First-principles data

1. Cu₂Zn (Cmmm, #65): r²SCAN K_0 143 GPa
2. FeNi₂Cu (P4/mmm, #123): r²SCAN ε_2^inter(0.5 eV) 40, ε_2^inter(0.75 eV) 30, ε_2^inter(1 eV) 29, ε_2^inter(1.25 eV) 31, ε_2^inter(1.5 eV) 22, ε_2^inter(2 eV) 24